Calculated properties

A sheet of MoS2 (-1.6% biaxial strain in its plane) was studied in GFN1-xTB (tight binding), where its wavenumber of the lowest-lying optical phonon at the Brillouin zone centre (negative if imaginary) equals 248.2 1/cm.